Simulation summary

Calculations on Ag2BaAs4 [Fddd, No. 70] (constrained to the BaAg2P4 lattice) with PBEsol yield an electronic DOS in a window of about ±0.4 eV centered on the Fermi energy of 0.148 states/eV per atom.
With optB86b-vdW, we obtain for Al6WNbHf4 [C2/m, No. 12] an electronic DOS in a window of about ±0.4 eV centered on the Fermi energy of 0.604 states/eV per atom.
With rev-vdW-DF2, we obtain for PdNi2Cd3 [P4/mmm] an electronic DOS in a window of about ±0.4 eV centered on the Fermi energy of 0.439 states/eV per atom.
Calculations on Cu2Ni2AgAuIn4 [Cm] with r²SCAN yield an electronic DOS in a window of about ±0.4 eV centered on the Fermi energy of 0.409 states/eV per atom, a VRH shear modulus G of 38.34 GPa, a polycrystalline Young's modulus (Hill) of 102.7 GPa, a highest Gamma-point phonon wavenumber of the calculated cell of 234.7 1/cm, a mixing energy relative to CuNiAgIn2 and CuNiAuIn2 in the P3m1 structure of 0.758 meV/atom and a Poisson's ratio (Voigt–Reuss–Hill average) of 0.340.
With WC, we obtain for GaTa2B [Cm, No. 8] an electronic DOS in a window of about ±0.4 eV centered on the Fermi energy of 0.324 states/eV per atom.
With SCAN, we obtain for Al3LaC3 [P63/mmc, No. 194] an electronic DOS in a window of about ±0.4 eV centered on the Fermi energy of 0.164 states/eV per atom.
With r2SCAN+D3(BJ), we obtain for AlMg [Cmmm, No. 65] (constrained to the MgZn lattice) an electronic DOS in a window of about ±0.4 eV centered on the Fermi energy of 0.338 states/eV per atom, a polarization-averaged intraband plasma energy of 8.641 eV and a ρ_0λ averaged over transport directions of 8.180 10⁻¹⁶ Ω m².
Calculations on ZrScRh10 [C2/m] with optB88-vdW yield an electronic DOS in a window of about ±0.4 eV centered on the Fermi energy of 1.151 states/eV per atom.
Calculations on In4Sb3N [P-43m] with HSE06 yield an electronic DOS in a window of about ±0.4 eV centered on the Fermi energy of 0.273 states/eV per atom.
Calculations on Bi2SnHg [I-42d, No. 122] with HSE06 yield an electronic DOS in a window of about ±0.4 eV centered on the Fermi energy of 0.135 states/eV per atom.
Calculations on Hf3Ba3Sb5P [Cm, No. 8] with PBEsol yield an electronic DOS in a window of about ±0.4 eV centered on the Fermi energy of 0.308 states/eV per atom, a VRH shear modulus G of 27.99 GPa, a polycrystalline Young's modulus (Hill) of 72.10 GPa, a highest Gamma-point phonon wavenumber of the calculated cell of 248.7 1/cm, a mixing energy relative to BaHfP2 and BaHfSb2 in the R-3m structure of 13.64 meV/atom and a Poisson's ratio (Voigt–Reuss–Hill average) of 0.288.
With MS-PBEl, we obtain for Cu2Ti3AgPt4 [Pmmm, No. 47] an electronic DOS in a window of about ±0.4 eV centered on the Fermi energy of 0.638 states/eV per atom.
Calculations on InPt2F8 [C2/m, No. 12] with LDA yield an electronic DOS in a window of about ±0.4 eV centered on the Fermi energy of 0.257 states/eV per atom.
Calculations on Ba3FeNb2O9 [P-3m1] with LDA yield an electronic DOS in a window of about ±0.4 eV centered on the Fermi energy of 0.178 states/eV per atom, a spin polarisation near the Fermi level of -98.54 % and a maximum local spin moment of 3.457 μ_B.
With PBEsol+SOC, we obtain for CoGe [Pnma, No. 62] an electronic DOS in a window of about ±0.4 eV centered on the Fermi energy of 0.832 states/eV per atom.
With optB86b-vdW, we obtain for Bi3Sc4Te [Cmmm, No. 65] an electronic DOS in a window of about ±0.4 eV centered on the Fermi energy of 0.424 states/eV per atom.